Simulation summary

PET-OMat-S+D3(BJ) (machine-learned potential) predicts that Hf4Se7S [Pm] has a bulk modulus of 32 GPa.

PET-OMat-S (machine-learned potential) gives monoclinic AuCoIn₆NiPd [Pm] a bulk modulus of 84 GPa.

PBEsol gives monoclinic In₂O₅Sr₂ [C2/m] a bulk modulus of 122 GPa.

PET-OMat-S+D3(BJ) (machine-learned potential) predicts that trigonal ScSiTe₃ [P3̄1m] has a bulk modulus of 29 GPa.

MACE-MPA-0 (machine-learned potential) predicts that cubic CsN₂V [Fd3̄m] has a bulk modulus of 101 GPa.

PBEsol predicts that orthorhombic MoNbW₄ [Amm2] has a bulk modulus of 292 GPa.

PET-MAD-S 1.6 (machine-learned potential) predicts that CaRuC [P4/nmm] has a bulk modulus of 72 GPa.

PBEsol predicts that Cs2AgAuCl2Br4 [I4/mmm] has a bulk modulus of 17 GPa.